## amorphous SiO2 with 4.1 OH per nm², reaction C2H5O* + H2O → EtOH + OH* at a full inhibitor layer of ethanol (bound by EtOH + OH* → C2H5O* + H2O; 3.4 per nm²), 1.45 nm² cell
rev-vdW-DF2//r2SCAN+rVV10 results
remark: r2SCAN+rVV10 missed its lab check on layers' densities and losses; a lower path may exist; one patch of a glass that a learned potential made; the slab has a lower form
activation barrier (from the adsorbed state): 1.51 eV
transition-state energy (relative to the separated reactants): 0.96 eV

## H-saturated Si(100)-(2×1) dimer surface, one H per dimer atom, reaction Si-H* + SiPh(OMe)3 → Si-SiPh(OMe)2* + MeOH (ligand exchange on a hydrogen-ended surface), A = 1.18 nm² per surface cell
rev-vdW-DF2//r2SCAN+rVV10 results
remark: not checked against measurements
activation barrier (from the adsorbed state): 1.79 eV
transition-state energy (relative to the separated reactants): 1.27 eV
reverse barrier (from the adsorbed products): 1.09 eV
overall barrier (largest rise from any state to a later one, desorption included): 1.79 eV